Simulation summary

In–Sn–O glass (27.7 at.% In, 10.2 at.% Sn and 62 at.% O) / r2SCAN meta-GGA (remark: a learned potential made the glass) / static dielectric constant 15.9
In–Zn–Ga–O glass (31.8 at.% In, 6.6 at.% Zn, 2.9 at.% Ga and 58.7 at.% O) / r2SCAN meta-GGA (remark: a learned potential made the glass) / static dielectric constant 15.7
amorphous Ge32As27Te27Se14 / r2SCAN meta-GGA (remark: a learned potential made the glass) / static dielectric constant 17.4
La–Al–Hf–Zr–O glass (25 at.% La, 9.4 at.% Al, 2.3 at.% Hf, 2.3 at.% Zr and 60.9 at.% O) / r2SCAN meta-GGA (remark: a learned potential made the glass) / static dielectric constant 22.0
GeAsTe glass (atomic ratio Ge:As:Te = 22:13:65) / r2SCAN meta-GGA (remark: a learned potential made the glass) / static dielectric constant 24.0
Si–La–Al–O–N glass (29.6 at.% Si, 5.1 at.% La, 1.8 at.% Al, 51.4 at.% O and 12.1 at.% N) / r2SCAN meta-GGA (remark: a learned potential made the glass) / static dielectric constant 7.90
Zr–Ta–Lu–O glass (23.5 at.% Zr, 6.8 at.% Ta, 2.3 at.% Lu and 67.4 at.% O) / r2SCAN meta-GGA (remark: a learned potential made the glass) / static dielectric constant 21.1
B–Na–O glass (30.2 at.% B, 16.3 at.% Na and 53.5 at.% O) / r2SCAN meta-GGA (remark: a learned potential made the glass) / static dielectric constant 5.52